{"formula": "orthorhombic Al2Ba3Si2(100) surface", "sg": "Immm", "case": "4.3 Å film", "xc": "PBE", "WF [eV]": 2.40}
{"formula": "rhombohedral HgMgSe2(11-20) surface", "sg": "R3m", "case": "10.7 Å film", "xc": "r2SCAN", "computed E_gap [eV]": 1.48}
{"formula": "Hf3TiSSe7", "sg": "Cm", "case": "sheet, 2 layers", "xc": "PW91", "computed Eg (direct) [eV]": 0.277}
{"formula": "cubic La4Se3S", "sg": "Pm-3m", "xc": "PBE", "near-Fermi-level density of states (DOS, window half-width ≈ 0.4 eV) [states/eV per atom]": 0.621}